Computed values

In2AlP3 (I-4m2) was studied in DFT (PBEsol), where its calculated band-gap energy equals 1.27 eV.
Within DFT (PBE), HfSiC₂ (#115) (-1% isotropic strain within the (001) plane) is found to have a strain energy of 2.582 meV per atom and an average of the two in-plane principal stresses (tension taken as positive) of -2.776 GPa.